ZnPb2O2Cl2 in No. 12, on the lattice of Sn2ZnO2Cl2
functional: r2SCAN+rVV10
average nearest-neighbor distance ⟨dNN⟩: 2.228 Å
average distance from the Pb site to its 3 nearest neighbors: 2.325 Å

ZnSnSSe in No. 186, on the lattice of HgZnSSe
functional: HSE06
average nearest-neighbor distance ⟨dNN⟩: 2.395 Å
average distance from the Sn site to its 4 nearest neighbors: 2.683 Å